Simulation summary

CuB₄O₇ [Cmcm, No. 63] was studied in r²SCAN+U, where its compression modulus equals 227 GPa. Within r²SCAN with independent particles and HSE06's gap, orthorhombic BaCO$_3$ [Pnma] (gap: HSE06, wavelength: 589, thickness: 500) is found to have a polarization anisotropy of the absorption onset of 1.31 eV, an absorption coefficient at 589 nm of 0.00 per μm, a maximum theoretical power conversion efficiency (PCE) of a solar absorber layer 500 nm thick of 0.0 %, an IPA optical dielectric constant of 2.72 and an Abbe number V$_d$ of 64.7. Sc$_5$HfO$_2$N$_4$ [C2/m] was studied in r²SCAN, where its average volume per atom equals 11.3 Å³ per atom. A (010)-oriented surface of manganese iron germanide (Mn$_3$FeGe$_2$) [Ibam] was studied in r²SCAN, where its surface energy σ equals 0.98 J/m2. Within a fit to the RPA's screening (on r²SCAN's bands), magnesium cadmium oxide (Mg$_2$CdO$_3$) [P$\bar{3}$m1] is found to have a range-separation parameter of the model dielectric function of 1.44 Å⁻¹. the chalcopyrite ZnGeSb$_2$(211) surface [I$\bar{4}$2d] was studied in r²SCAN, where its surface energy σ equals 0.60 J/m2. Within r²SCAN+rVV10, potassium lutetium telluride (KLuTe$_2$) [R$\bar{3}$m] is found to have an average volume per atom of 33.7 Å³ per atom. Within HSE, bastnäsite-type Y(CO$_3$)F is found to have a calculated energy band gap of 6.68 eV. Ca7CrSi8Te8O48 [C2] was studied in r²SCANh, where its average volume per atom equals 11.6 Å³ per atom. hafnium titanium carbide (Hf$_5$TiC$_5$) [C2/m] was studied in r²SCAN, where its shear modulus μ equals 156 GPa and its elastic modulus equals 378 GPa. ordered Mg$_{0.5}$Hg$_{0.5}$Te [R3m] was studied in Slack's formula on r²SCAN's elastic constants, where its lattice thermal conductivity estimated with the Slack equation at 300 K equals 1.4 W m⁻¹ K⁻¹. ordered Hf$_{0.25}$Ti$_{0.75}$N [Cmmm] was studied in GGA-PBEsol (remark: 100% if the elements aren't told apart), where its proportion of the equilibrium particle surface occupied by the dominant facet type equals 67 %. A (001)-oriented surface of monoclinic YO(OH) was studied in r²SCAN, where its surface energy σ equals 0.42 J/m2. Experiment gives Co2Si (Pnma) a formation enthalpy of -27.6 kcal/mol (298 K, listed as formation energy). Within r²SCAN, orthorhombic Co$_2$Si (ISPIN = 1) is found to have a formation enthalpy of -0.28 eV per atom. Within r²SCAN+rVV10, BiSbSi$_2$Te$_6$ [R3] (orbitals: Bi Sb Si Te) is found to have an exfoliation energy (E$_{exf}$) of 16.6 meV/Å², a monolayer VBM Bi(s) fraction of 2 %, a Bi p contribution to the monolayer valence band maximum of 0.00 %, a monolayer VBM Sb(s) fraction of 10 %, a Sb p contribution to the monolayer valence band maximum of 0.00 % and a monolayer VBM Si(s) fraction of 1 %. Within r²SCAN+rVV10, palladium selenide (Pd$_3$Se$_4$) [C2/m] is found to have a compression modulus of 89 GPa.